C (Fd-3m), Si on C's site next to interstitial C, charge +1, spin 1/2, about Cs symmetry, nucleus: C with 4 C at 1.48 to 1.58 Å, 2.18 Å from the atom with the most spin, mean of 2 alike
functional: r2SCAN on HSE06 geometries
remark: in a test radical the isotropic part was over 25% off the all-electron value
¹³C Fermi contact term a: 28.8 MHz
dipolar ¹³C hyperfine coupling constant T (A∥ = a_iso + 2T): 2.55 MHz